Calculations on a surface Ni atom (bonded to 4 Si, and to Cl of the adsorbate; 0.2 Å above the adsorbate-free surface's top heavy atom) beside intact adsorbed SnCl4 on bare (010) surface of NiSi (space group Pnma, b < a and b < c) (coverage 0.89 × 10¹⁴ cm⁻²) with PBEsol ΔSCF on r²SCAN+rVV10 geometries (remark: its lab check passed, but had no case like this; the thin slab distorts; the surface is metastable, as it has a lower form; partly dissociated, with a bond stretched by over 18%; at best metastable, as a reacted form is lower) yield a core-level Ni 2p3/2 binding-energy shift (relative to the substrate's own line) of -0.78 eV.